crystal  symmetry  theory  remark  result
Sr2LaTaSe6  R-3  optB86b-vdW  -  hole mass (harmonic mean over directions) 0.352 m_e
PbCd4SeTe4  R3m  PBEsol+D3(BJ)  -  hole mass (harmonic mean over directions) 0.291 m_e
BiSbV2O8  P2  GGA-PBEsol  doubtful  hole mass (harmonic mean over directions) 1.325 m_e
TiSiO4 (titanium orthosilicate)  I-4  mBEEF  doubtful  hole mass (harmonic mean over directions) 1.710 m_e
HfSnS4  I-4  r²SCAN  -  hole mass (harmonic mean over directions) 1.222 m_e
RbCsHgTe  F-43m  rMS-RPBEl  doubtful  hole mass (harmonic mean over directions) 1.321 m_e
In4TeSeS2  Cm  r2SCAN+D3(BJ)  -  hole mass (harmonic mean over directions) 0.283 m_e; highest zone-centre vibration of the computed cell 291.9 cm⁻¹
Zn4SSeTe2  Cm  N12  -  hole mass (harmonic mean over directions) 0.228 m_e
AlInSiS  Cc  LDA  doubtful  hole mass (harmonic mean over directions) 0.338 m_e
Ca2La2Ag2SeS5  Cm  WC  -  hole mass (harmonic mean over directions) 0.444 m_e
Cs2GeCl2I2  I4/mmm  TASK  -  hole mass (harmonic mean over directions) 0.386 m_e
TiSi2C3  P3m1  r²SCAN  doubtful  hole mass (harmonic mean over directions) 0.711 m_e
KNO2 (potassium nitrite)  Amm2  LAK  -  hole mass (harmonic mean over directions) 2.637 m_e
BeHg2STe2  P3m1  rMGGAC  -  hole mass (harmonic mean over directions) 0.232 m_e
La4Se3S3  Pmc2_1  r2SCAN+SOC  -  hole mass (harmonic mean over directions) 0.601 m_e; energy of mixing from La2S3 and La2Se3 in the Pnma structure 11.71 meV/atom
Cd4SbAs3Br4  Cm  MS1  -  hole mass (harmonic mean over directions) 0.890 m_e
NaGaGeSe4  I-4  LDA  -  hole mass (harmonic mean over directions) 0.804 m_e
AgAuAl2O4  P-6m2  PBEsol+D3(BJ)  -  hole mass (harmonic mean over directions) 0.462 m_e
Al3P2As  Imm2  GGA-PBEsol  -  hole mass (harmonic mean over directions) 0.355 m_e; shear modulus (Hill average) 43.65 GPa; Young's modulus (Hill average) 111.2 GPa; Poisson's ratio (Hill average) 0.274; Vickers hardness (empirical estimate) 6.592 GPa
MgMoN2  P63mc  r²SCAN  -  hole mass (harmonic mean over directions) 0.700 m_e
Cs2BaSn2Te4  C2/m  r2SCAN+SOC  -  hole mass (harmonic mean over directions) 0.683 m_e
Gd3Na2InS6  C2/m  HSE06  -  hole mass (harmonic mean over directions) 0.809 m_e; shear modulus (Hill average) 25.67 GPa; Young's modulus (Hill average) 64.62 GPa; largest spin moment on one atom 7.018 μB; Poisson's ratio (Hill average) 0.259; longitudinal speed of sound in a polycrystal 4.134 km/s
ScAsS4  P-1  r2SCAN+D3(BJ)  doubtful  hole mass (harmonic mean over directions) 1.581 m_e
SrPbSe2  P4/mmm  GGA-PBEsol  -  hole mass (harmonic mean over directions) 0.128 m_e; shear modulus (Hill average) 27.15 GPa; Young's modulus (Hill average) 68.92 GPa; elastic constant C11 86.72 GPa; elastic constant C12 47.24 GPa